First-principles data

Calculations on a neutral Al vacancy (next to 6 Al, 4 Ir and 4 Ni) in Ir2RhNiAl4 [P4mm] (32-atom cell) with DFT-LDA yield a density of states within about 0.4 eV of the Fermi energy of 0.284 states/eV per atom.
Calculations on Fe substituting for Si in fluorite-type CoSi2 [Fm-3m] (1 in 32) with r2SCAN meta-GGA yield a density of states within about 0.4 eV of the Fermi energy of 0.365 states/eV per atom, a spin polarization P close to the Fermi level of 4.04 %, a total magnetic moment per cell of 2.935 μB and a maximum local spin moment of 2.734 μB.
Calculations on tetragonal Pt9Hf2Sb [P4/mmm, No. 123] with WC yield a density of states within about 0.4 eV of the Fermi energy of 0.417 states/eV per atom.
Calculations on Ti on the Ta site in trigonal Ta2LaBa3O9 [P-3m1, No. 164] (1-in-6 replacement) with r²SCAN+rVV10 yield a density of states within about 0.4 eV of the Fermi energy of 0.210 states/eV per atom.
Calculations on Ga on the Zn site (next to 4 Al, 4 Hf and 4 Zn) in orthorhombic Al3Zn3Hf2 [Pmmm, No. 47] (1-in-12 replacement) with r2SCAN meta-GGA yield a density of states within about 0.4 eV of the Fermi energy of 0.262 states/eV per atom.
With vdW-DF2, we obtain for As substituting for Au in TiAu2 [I4/mmm] (1 in 18) a density of states within about 0.4 eV of the Fermi energy of 0.732 states/eV per atom, a spin polarization P close to the Fermi level of 8.09 %, a total magnetic moment per cell of 3.09 μB and a maximum local spin moment of 0.575 μB.
Calculations on As substituting for Se (next to 1 Mo and 2 Ti) in a sheet of TiMoSe4 (12.5% As) with r²SCAN+rVV10 yield a density of states within about 0.4 eV of the Fermi energy of 0.613 states/eV per atom.
Calculations on Sr on the W site in tetragonal ditungsten boride [I4/mcm, No. 140] (1-in-16 replacement) with HSE06 hybrid DFT yield a density of states within about 0.4 eV of the Fermi energy of 0.388 states/eV per atom.
With BEEF-vdW, we obtain for neutral antisite Bi on the Pt sublattice (next to 4 Bi and 8 Pt) in tetragonal BiPt6Mg [P4/mmm, No. 123] (32-atom simulation cell) a density of states within about 0.4 eV of the Fermi energy of 0.604 states/eV per atom.
With SG4, we obtain for tetragonal In2Au [I4/mcm, No. 140] (remark: doubtful) a density of states within about 0.4 eV of the Fermi energy of 0.327 states/eV per atom.
Calculations on As on the Sn site in tetragonal SnIr2SrSb [P4/nmm, No. 129] (12.5% As substitution) with HSE06 hybrid DFT yield a density of states within about 0.4 eV of the Fermi energy of 0.421 states/eV per atom.
Calculations on Sn on the Mn site in tetragonal GaMnGe [P4/nmm, No. 129] (1-in-8 replacement) with r2SCAN meta-GGA yield a density of states within about 0.4 eV of the Fermi energy of 0.409 states/eV per atom, a spin polarization P close to the Fermi level of -20.52 %, a total magnetic moment per cell of 22.07 μB and a maximum local spin moment of 3.516 μB.
With BEEF-vdW, we obtain for a neutral Pd vacancy (site 1 of 4) in tetragonal Zn2Pd9Ta [P4/mmm, No. 123] (48-atom simulation cell) a density of states within about 0.4 eV of the Fermi energy of 0.702 states/eV per atom.
With DFT-LDA, we obtain for a neutral Ge vacancy (site 5 of 7) in monoclinic Ge7Si3C4 [Cm, No. 8] (42-atom simulation cell) a density of states within about 0.4 eV of the Fermi energy of 0.175 states/eV per atom.
With HSE03, we obtain for neutral antisite Zr on the Pd sublattice (site 2 of 3) in tetragonal Pd5Zr3 [P4/mmm, No. 123] (32-atom simulation cell) a density of states within about 0.4 eV of the Fermi energy of 0.565 states/eV per atom.
Calculations on the neutral C interstitial in tetragonal AgPd3Hf2 [P4mm, No. 99] (24-atom simulation cell) with DFT (PBEsol) yield a density of states within about 0.4 eV of the Fermi energy of 0.342 states/eV per atom.
Calculations on Pb on the Sn site (site 5 of 7) in monoclinic BiSn7Ni6 [Pm, No. 6] (1-in-14 replacement) with HSE12 yield a density of states within about 0.4 eV of the Fermi energy of 0.280 states/eV per atom.
Calculations on In on the Zn site in trigonal ZnPdY [P31m, No. 157] (1-in-9 replacement) with TM yield a density of states within about 0.4 eV of the Fermi energy of 0.666 states/eV per atom.
Calculations on Hf substituting for Sr in SrPdAu4 [P-6m2] (1 in 6) with DFT (PBEsol) yield a density of states within about 0.4 eV of the Fermi energy of 0.381 states/eV per atom.
Calculations on a neutral Al vacancy in tetragonal AlPd3 [I4/mcm, No. 140] (32-atom simulation cell) with rev-vdW-DF2 yield a density of states within about 0.4 eV of the Fermi energy of 0.665 states/eV per atom.
With r2SCAN meta-GGA, we obtain for orthorhombic Al5Cu2Ni2Ru [Amm2, No. 38] a density of states within about 0.4 eV of the Fermi energy of 0.286 states/eV per atom, a Voigt–Reuss–Hill shear modulus of 80.25 GPa, an E_VRH of 207.9 GPa, a ν (Hill average) of 0.295, a longitudinal acoustic velocity (polycrystalline average) of 6.578 km/s and a polycrystalline transverse sound velocity of 3.545 km/s.
Calculations on P on the Se site (site 4 of 7) in trigonal W3NbSe7Te [P3m1, No. 156] (1-in-21 replacement) with r²SCAN+SOC yield a density of states within about 0.4 eV of the Fermi energy of 0.253 states/eV per atom.
Calculations on cubic SnNiNb [F-43m, No. 216] with MS1 yield a density of states within about 0.4 eV of the Fermi energy of 1.057 states/eV per atom.
With DFT (PBEsol), we obtain for Si substituting for Pt in L12 PtNi3 [Pm-3m] (1 in 8) a density of states within about 0.4 eV of the Fermi energy of 1.495 states/eV per atom, a spin polarization P close to the Fermi level of -45.26 %, a total magnetic moment per cell of 15.66 μB and a maximum local spin moment of 0.623 μB.